r2SCAN+rVV10 gives Ba2AsTe4 [P21/m] a volume of 36.1 Å³ per atom.